PBEsol run on (11-20)-oriented trigonal As1 Ga1 In1 N1 surface (P3m1), 5.6-Å-thick slab finished: E_surf = 0.69 J/m2
PBEsol+U run on (100)-oriented orthorhombic As1 Fe1 Sb1 surface (Pmn21), 4.6-Å-thick slab (remark: doubtful: it includes the strain energy of another functional's geometry) finished: E_surf = 1.28 J/m2
PBEsol run on (110)-oriented beta-trilithium antimonide surface, 11.5-Å-thick slab finished: E_surf = 0.63 J/m2
r2SCAN run on (110)-oriented monoclinic C5 Hf6 surface (C2/m), 14.0-Å-thick slab (remark: doubtful: it includes the strain energy of another functional's geometry) finished: E_surf = 2.92 J/m2